We ran ωB97X-D3(BJ) on gaseous InH2(OEt)⁻ (doublet, anion of: ethoxodihydridoindium) and found that its shortest center-to-ligand In-H distance is 1.781 angstrom, its max. central atom-ligand distance d(In-H) is 1.793 angstrom, its d(In–O) is 2.098 angstrom, its θ_H-In-H is 115 deg and its angle subtended at In by H and O is 104 deg.